{"compound": "MgNpS₃", "space_group": "P2₁/m", "method": "r2SCAN meta-GGA", "mean Bader basin volume (Mg) [Å³]": 5.7, "mean Bader basin volume (Np) [Å³]": 18.6, "mean Bader basin volume (S) [Å³]": 26.9}